Simulation summary

r²SCAN+D3(BJ)-ATM+SOC gives orthorhombic AlZn₂Cd₃ (No. 65) a V/N of 18.9 Å3/atom.
rev-vdW-DF2 gives Ca3W2N6 (I4/mmm) a V/N of 13.5 Å3/atom.
r2SCAN gives monoclinic Al₃Hg₃Sb₃SO₂ (No. 8) (remark: doubtful) a hole conductivity effective mass (directional harmonic mean) of 0.343 mₑ.
r2SCAN predicts that tetragonal MgCa₂NAs (No. 123) (at the lattice parameters of Ca₂MgNSb) has an average distance from each atom to its closest neighbor of 2.496 Å and a mean As-site bond distance (CN = 12) of 3.334 Å.
PET-MAD-S 1.6 (machine-learned potential) gives rhombohedral ordered Mg₀.₂Cd₀.₈S (No. 160) (-3.6% biaxial strain parallel to (11-20)) an elastic strain energy of 16.53 meV/atom and an average in-plane stress (tensile positive) of -2.881 GPa.
PBEsol gives tetragonal W₃Ta (No. 123) a ρ_ph(300 K) in the ab plane of 3.838 μΩ·cm, a c-axis resistivity due to electron-phonon scattering at 300 K of 3.890 μΩ·cm, a λ of 0.187 and an electronic mean free path at T = 300 K of 25.73 nm.
PBEsol predicts that hexagonal GaInSc₄N₂ (No. 187) has an E_form of -1.30 eV per atom.
MS2 predicts that HfZrGa2 (Amm2) has a N(E) within ~0.2 eV of E_F of 0.551 states/eV per atom and an average electron speed at the Fermi level of 4.482 10⁵ m/s.